## Cu2HgZrSe4 (I-42m)
r2SCAN results
cell volume per atom: 25 Å^3/atom

## C1 Ta2 Zn1 (P63/mmc, no. 194)
r2SCAN results
cell volume per atom: 14 Å^3/atom

## Li3 Sn1 (Fm-3m, no. 225)
linear response in r2SCAN results
total EPC strength: 0.45

## Mo1 Rh2 Tc1 (I4/mmm, no. 139)
r2SCAN results
magnetic moment per atom: 0.0 μB per atom